Calculated properties

Compound, Case, Method, Remark, Transition level above the valence band top at a hydrostatic volume change of -1.5% (+1/0) [eV], Transition level above the valence band top at a hydrostatic volume change of +1.5% (+1/0) [eV], Transition level above the valence band top at -2% biaxial strain in the (001) plane (+1/0) [eV], Transition level above the valence band top at +2% biaxial strain in the (001) plane (+1/0) [eV], Transition level above the valence band top at -1% strain under uniaxial stress along [100] (+1/0) [eV], Transition level above the valence band top at +1% strain under uniaxial stress along [100] (+1/0) [eV]
monoclinic Ga₂O₃, "F(O)–Li(Ga) complex, in its lowest form at each charge", HSE06 hybrid DFT, the supercell may bias an open shell's anisotropy; not checked against measurements, 1.042, 1.095, 0.979, 1.098, 1.035, 1.103